film of a-Ba0.8Zr0.2O1.2 on GaN
functional: r2SCAN with hybrid band edges
remark: a learned potential made the glass; this method failed a lab check: barrier for electrons
conduction band offset (Ba0.8Zr0.2O1.2 relative to GaN): 0.905 eV